DFT results

Compound & Symmetry & Case & Functional & Remark & Result \\
\hline
ordered Si0.5Ge0.5 (001) & Pmma, #51 & d_slab = 16.8 Å, hydrogen termination & HSE06@PBE & - & calculated direct gap Eg,dir 1.424 eV \\
ordered Ta0.5Nb0.5N & P-6m2, #187 & Hf-on-Ta substitution, sublattice concentration 1/9 & DFT-PBE & doubtful: it includes the strain energy of another functional's geometry & substitution energy -1.18 eV \\
GeSiN2O (100) & P2_1, #4 & 14.4 Å thick layer & DFT-PBE & - & calculated E_gap 3.06 eV \\
ordered Mg0.5Hg0.5O (11-20) & P3m1, #156 & 5.1 Å thick layer & DFT-PBE & doubtful: it includes the strain energy of another functional's geometry & surface energy σ 0.88 J m-2 \\